PET-MAD-S 1.6 (machine-learned potential) run on GeNbSi₂Ta₂Ti₃ (Amm2) finished: polycrystalline transverse sound velocity = 3.234 km s⁻¹, θ_D^el = 426.1 K
PET-OMAD-S+D3(BJ) (machine-learned potential) run on Cs3KAu4 (Im-3m) finished: polycrystalline transverse sound velocity = 1.145 km s⁻¹, θ_D^el = 120.7 K
PET-OMat-S (machine-learned potential) run on ordered Cs₀.₅Rb₀.₅Na₂Ag₃P₂ (P2/m) finished: polycrystalline transverse sound velocity = 1.400 km s⁻¹, θ_D^el = 160.1 K
PET-OMat-S (machine-learned potential) run on BMg₂Pd₄Pt₂ (I4/mmm) finished: polycrystalline transverse sound velocity = 2.300 km s⁻¹, θ_D^el = 312.1 K
PET-OMat-S (machine-learned potential) run on K3AgAu2As2 (C2/m) finished: polycrystalline transverse sound velocity = 1.208 km s⁻¹, θ_D^el = 130.9 K
r2SCAN run on RuNi8 (I4/mmm) finished: polycrystalline transverse sound velocity = 3.340 km s⁻¹, θ_D^el = 499.0 K
MACE-MPA-0+D3(BJ) (machine-learned potential) run on AsBi₂Ca₄O₁₂P (Cm) finished: polycrystalline transverse sound velocity = 2.593 km s⁻¹, θ_D^el = 353.8 K
SevenNet-0 (machine-learned potential) run on Co₂CuNi₂Ru₂ (Pm) finished: polycrystalline transverse sound velocity = 2.234 km s⁻¹, θ_D^el = 329.4 K
PET-OMat-S (machine-learned potential) run on Ru6Cu2IrCo6 (Cm) (remark: not the ground state) finished: polycrystalline transverse sound velocity = 3.114 km s⁻¹, θ_D^el = 443.5 K
PET-MAD-S 1.6 (machine-learned potential) run on ordered La₄PtSeTe₀.₅S₁.₅ (C2/m) finished: polycrystalline transverse sound velocity = 2.162 km s⁻¹, θ_D^el = 236.8 K
SevenNet-l3i5 (machine-learned potential) run on AlB₆Ga₂Mn₆ (C2/m) finished: polycrystalline transverse sound velocity = 3.629 km s⁻¹, θ_D^el = 577.6 K
MACE-MPA-0 (machine-learned potential) run on Fe₄Mn₄Ni₂PdPt (Cm) finished: polycrystalline transverse sound velocity = 2.706 km s⁻¹, θ_D^el = 384.6 K
PET-OMat-S (machine-learned potential) run on Ag₂Au₆InSb (C2) finished: polycrystalline transverse sound velocity = 0.911 km s⁻¹, θ_D^el = 115.5 K
PET-MAD-S 1.6 (machine-learned potential) run on SnV₂W₃ (Cmmm) finished: polycrystalline transverse sound velocity = 2.361 km s⁻¹, θ_D^el = 315.3 K
r2SCAN run on Co₄MnNi₄ (I4/mmm) finished: polycrystalline transverse sound velocity = 3.187 km s⁻¹, θ_D^el = 477.3 K
PBEsol run on AsBaCdMgP (Cmc2₁) finished: polycrystalline transverse sound velocity = 2.297 km s⁻¹, θ_D^el = 262.3 K
MACE-MPA-0 (machine-learned potential) run on Cu₂InS₆Sn₂Y (C2) finished: polycrystalline transverse sound velocity = 1.775 km s⁻¹, θ_D^el = 210.1 K
PBEsol run on Mg₂MnNi₃ (P6₃/mmc) finished: polycrystalline transverse sound velocity = 3.387 km s⁻¹, θ_D^el = 475.6 K
r2SCAN run on CCo₄Ga₂Mn₂ (I4/mmm) (remark: doubtful: it relaxed to a cell whose proportions differ from the given one's by over 8%) finished: polycrystalline transverse sound velocity = 3.450 km s⁻¹, θ_D^el = 511.6 K
PET-OMat-S (machine-learned potential) run on As₃MgP (Pc) finished: polycrystalline transverse sound velocity = 2.599 km s⁻¹, θ_D^el = 302.0 K
r2SCAN run on Lu₃Ni₂Ru₄Y₃ (I4/mmm) finished: polycrystalline transverse sound velocity = 2.334 km s⁻¹, θ_D^el = 292.5 K
PET-OMAD-S+D3(BJ) (machine-learned potential) run on CuLiMgSSiTe₃ (P1) finished: polycrystalline transverse sound velocity = 1.867 km s⁻¹, θ_D^el = 215.2 K
PET-OMAD-S (machine-learned potential) run on Cu₁₂Ga₃Ge (Fmm2) finished: polycrystalline transverse sound velocity = 2.274 km s⁻¹, θ_D^el = 331.6 K
PBEsol run on F₅KMnRb (Pmmm) finished: polycrystalline transverse sound velocity = 1.558 km s⁻¹, θ_D^el = 199.5 K
PET-OMat-S (machine-learned potential) run on CoFeMn₈Pt₆ (Fmmm) (remark: not the ground state) finished: polycrystalline transverse sound velocity = 2.074 km s⁻¹, θ_D^el = 283.3 K
PET-OMat-S (machine-learned potential) run on Ba₄Ni₇P₁₂Pt (P1̄) finished: polycrystalline transverse sound velocity = 2.603 km s⁻¹, θ_D^el = 316.5 K
PBEsol run on AgAs₈Ba₄Cu₄Li₃ (I4̄2m) finished: polycrystalline transverse sound velocity = 2.400 km s⁻¹, θ_D^el = 291.2 K
PET-OMat-S (machine-learned potential) run on Ti8AgPdZn2 (I4/mmm) finished: polycrystalline transverse sound velocity = 2.728 km s⁻¹, θ_D^el = 356.9 K
PBEsol run on NaCuZnSnS4 (I-4) finished: polycrystalline transverse sound velocity = 2.199 km s⁻¹, θ_D^el = 263.9 K
PET-OMat-S (machine-learned potential) run on Y2CoNi3Si2Ge2 (I212121) finished: polycrystalline transverse sound velocity = 2.885 km s⁻¹, θ_D^el = 386.5 K
PET-OMat-S (machine-learned potential) run on AgBr₅ClCsRu (P1) finished: polycrystalline transverse sound velocity = 0.933 km s⁻¹, θ_D^el = 92.95 K
MACE-MPA-0 (machine-learned potential) run on NbPd₁₄Ti (Cmmm) finished: polycrystalline transverse sound velocity = 2.490 km s⁻¹, θ_D^el = 333.8 K